Simulation summary

Within B3PW91, LaTaN2O (Fmmm) (+1.5% biaxial strain in the (100) plane) is found to have a computed band gap of 1.99 eV. As measured, unstrained LaTaN2O (perovskite) has an optical gap of 2.0 eV (powder, 298 K, diffuse reflectance onset). Within PBEsol+D3(BJ), RbMgAuTe<sub>2</sub> (I-4m2) is found to have a computed band gap of 1.00 eV.